Simulation summary

PBEsol predicts that magnesium cadmium zinc selenide (MgCdZnSe3) (Imm2, orthorhombic) has a calculated widest gap near the Fermi level of 1.237 eV and a calculated gap between filled and empty levels of 1.237 eV. r2SCAN predicts that neutral P on the Ga site (PGa) (site 1 of 5) in Ga5AlNP5 (Pm, monoclinic) (24-atom host supercell) has a calculated widest gap near the Fermi level of 0.266 eV and a calculated gap between filled and empty levels of 0.043 eV. LDA predicts that Ta substituting for Al (TaAl) in ScAlO3 perovskite (with 25% tantalum) has a calculated widest gap near the Fermi level of 3.333 eV and a calculated gap between filled and empty levels of 0.125 eV. SCAN predicts that Al3PAs2 (I-4m2, tetragonal) has a calculated widest gap near the Fermi level of 1.762 eV and a calculated gap between filled and empty levels of 1.762 eV.